Q: What does r²SCAN give for orthorhombic V<sub>2</sub>Si (vanadium silicide) [No. 62]?
A: The calculated E<sub>gap</sub> is 0.00 eV.

Task: estimate the r2SCAN+rVV10 result for trigonal Pb<sub>2</sub>Bi<sub>2</sub>Po<sub>5</sub> [No. 164] (remark: without spin-orbit coupling).
Answer: calculated E<sub>gap</sub> 0.31 eV